{"formula": "wurtzite BeO", "case": "complex of a boron atom occupying a beryllium lattice site and a boron atom occupying a beryllium lattice site, energetically preferred configuration in each charge state", "xc": "DFT-HSE06", "remark": "not checked against measurements", "transition level above valence band (0/-1) [eV]": 7.59, "pressure coefficient of the transition level's height above the valence band (0/-1) [meV/GPa]": 37, "pressure coefficient of the transition level's depth below the conduction band (0/-1) [meV/GPa]": 13}
{"formula": "4H-SiC", "case": "complex of a silicon-on-carbon antisite and a magnesium atom occupying a silicon lattice site, kk configuration on the C and Si sublattices, M = 1 μ_B (q = +1) and 0 μ_B (q = 0), metastable structure at q = +1", "xc": "HISS", "remark": "one charge is never the lowest (negative U); this method missed its lab check", "transition level above valence band (+1/0) [eV]": 0.62, "transition level below conduction band (+1/0) [eV]": 3.06}
{"formula": "wurtzite GaN", "case": "complex of an iron atom occupying a gallium lattice site and a boron atom occupying a gallium lattice site, energetically preferred configuration in each charge state", "xc": "DFT-HSE06", "remark": "not checked against measurements", "transition level above valence band (0/-1) [eV]": 2.58, "pressure coefficient of the transition level's height above the valence band (0/-1) [meV/GPa]": 12, "pressure coefficient of the transition level's depth below the conduction band (0/-1) [meV/GPa]": 26}
{"formula": "wurtzite AlN", "case": "complex of a silicon atom occupying an aluminum lattice site and a hafnium atom occupying an aluminum lattice site, energetically preferred configuration in each charge state", "xc": "DFT-HSE06", "remark": "not checked against measurements", "transition level above valence band (+1/0) [eV]": 4.63, "pressure coefficient of the transition level's height above the valence band (+1/0) [meV/GPa]": 15, "pressure coefficient of the transition level's depth below the conduction band (+1/0) [meV/GPa]": 28}
{"formula": "diamond cubic Si", "sg": "Fd-3m", "case": "Pt on Si's site next to Te on Si's site, net spin 1 μB at charge +1 and 0 μB at charge 0", "xc": "HISS", "remark": "the spin is unsure; this method missed its lab check", "transition level above valence band (+1/0) [eV]": 0.79, "transition level below conduction band (+1/0) [eV]": 0.63}
{"formula": "zinc-blende ZnS", "case": "lead atom occupying a zinc lattice site, spin state with total moment 1 μB for defect charge +1 and 0 μB for defect charge 0", "xc": "HISS", "remark": "this method missed its lab check", "transition level above valence band (+1/0) [eV]": 1.40, "transition level below conduction band (+1/0) [eV]": 2.52}
{"formula": "vanadium on Ti's site in free-standing monolayer TiS3", "xc": "r2SCAN+rVV10", "remark": "the carrier is lower when delocalised; such values missed their lab check", "transition level above valence band (0/-1) [eV]": 1.30, "transition level below conduction band (0/-1) [eV]": -0.78, "transition level relative to the vacuum level (0/-1) [eV]": -4.29}
{"formula": "cubic BAs", "sg": "F-43m", "case": "germanium atom occupying a boron lattice site, spin state with total moment 0 μB for defect charge +1 and 1 μB for defect charge 0", "xc": "HISS", "remark": "this method missed its lab check", "transition level above valence band (+1/0) [eV]": 2.15, "transition level below conduction band (+1/0) [eV]": 0.00}
{"formula": "β-Ga2O3", "sg": "C2/m", "case": "Hf on Ga's site next to a vacancy of Ga, in its lowest form at each charge", "xc": "DD-r2SCAN", "remark": "its two charges lie on unlike sites or axes; not checked against measurements", "transition level above valence band (0/-2) [eV]": 2.74, "pressure coefficient of the transition level's height above the valence band (0/-2) [meV/GPa]": 14, "pressure coefficient of the transition level's depth below the conduction band (0/-2) [meV/GPa]": 31}
{"formula": "Al3YN4", "sg": "Cm", "case": "lead atom occupying an aluminum lattice site, ordered-alloy cell, site 2a, N coordination number 4, mean interatomic distance to these N atoms 1.96 Å", "xc": "DFT-HSE06", "remark": "spin-orbit coupling matters here, and is left out; a charge may not be stable; the host's gap may be too narrow; this method missed its lab check", "transition level above valence band (-1/-2) [eV]": 3.64, "transition level below conduction band (-1/-2) [eV]": 0.09, "transition level above valence band (-2/-3) [eV]": 3.65, "transition level below conduction band (-2/-3) [eV]": 0.08}
{"formula": "monoclinic HfO2", "sg": "P21/c", "case": "Al on Hf's site next to a vacancy of O, on the O site with 3 Hf neighbours at a mean 2.08 Å, net spin 0 μB at charge +1 and 1 μB at charge 0", "xc": "DD-r2SCAN", "transition level above valence band (+1/0) [eV]": 4.69, "transition level below conduction band (+1/0) [eV]": 1.89}
{"formula": "ordered Hf0.5Zr0.5O2", "sg": "P2_1", "case": "interstitial platinum, chemically ordered alloy", "xc": "DFT-HSE06", "remark": "a lower state may be missing; spin-orbit coupling matters here, and is left out; less sure for a partly filled d or f shell; the host's gap may be too narrow; the guest may have taken a host atom's site; this method missed its lab check", "transition level above valence band (0/-2) [eV]": 3.83, "transition level below conduction band (0/-2) [eV]": 1.90, "transition level above valence band (-2/-4) [eV]": 5.05, "transition level below conduction band (-2/-4) [eV]": 0.68}